Computed values

[r2SCAN] cubic LiNi₂Si (space group Fm3̄m): lattice constant a = 5.487 Å, density = 6.130 g/cm^3, mean distance to the closest neighbouring atom = 2.376 Å, shortest interatomic distance = 2.376 Å
[MACE-MPA-0 (machine-learned potential)] NdPt5 (space group P6/mmm), Y substituting for Nd, 1 in 6: ΔE_sub = 0.18 eV
[HISS] monoclinic KAsF₆ (potassium hexafluoroarsenate) (space group C2/m), (010) surface plane, 7.7 Å thin film: ionization potential (IP) = 12.49 eV
[r2SCAN] tetragonal ordered TiIn₀.₅Ga₀.₅ (space group P4/mmm), neutral vacancy on the In sublattice, 32-atom cell, μ_i = μ_i(pure element): defect formation enthalpy ΔH_f = 2.15 eV
[PBEsol] rhombohedral Nb₃W (space group R3̄m), (0001) surface plane, 5.6 Å thin film: surface energy σ = 2.94 J m-2
[BEEF-vdW] trigonal Co₁₁IrPd₁₂ (space group P3m1): mean density of states in a window of roughly ±0.4 eV centred on E_F = 1.096 states/eV per atom, DOS spin polarization near E_F = -59.96 %, largest single-site spin moment (m_max) = 1.981 μ_B
[r2SCAN+D3(BJ)] trigonal Y₃PSe₂ (space group P3̄m1): volume per atom = 23.2 Å³/atom
[rVV10] monoclinic IrS₂O₈ (space group C2/m), substitutional N on the O site (site 1 of 3), 1 out of 24: net magnetic moment of the simulation cell (spin only) = 2 μ_B, largest single-site spin moment (m_max) = 0.473 μ_B